Simulation summary

B2 MnNi, substitutional Pb impurity at the Mn site, 1/16 substitution by r²SCAN+rVV10 → substitutional energy 1.9 eV
stannite Cu2HgSnSe4 (I-42m), Hf substituting for Cu, 1 in 8 by r2SCAN → substitutional energy -0.3 eV
PbSnSeTe (R-3m), P substituting for Te (next to 6 Sn), 1 in 8 by TPSS (remark: doubtful: it includes the strain energy of another functional's geometry) → substitutional energy 1.2 eV
scheelite-type potassium perruthenate, substitutional Cs impurity at the K site, 1/4 substitution by PET-OMat-S (machine-learned potential) → substitutional energy 0.0 eV
cubic thallium hexafluorogermanate (Fm-3m, #225), substitutional Cl impurity at the F site, 1/24 substitution by r2SCAN → substitutional energy 2.2 eV
rhombohedral MgO$_{6}$WZn$_{2}$ (R3, #146), substitutional In impurity at the Zn site (3-fold site), 1/8 substitution by vdW-DF2 (remark: doubtful: it includes the strain energy of another functional's geometry) → substitutional energy 1.3 eV
trigonal GaGeLa (P3m1, #156), substitutional Cu impurity at the Ga site, 1/8 substitution by r2SCAN → substitutional energy 0.1 eV
Cs2AsBr5 (I4mm, no. 107), K substituting for Cs, substituted fraction x = 1/8 by r²SCAN+SOC (remark: doubtful: it includes the strain energy of another functional's geometry) → substitutional energy 0.4 eV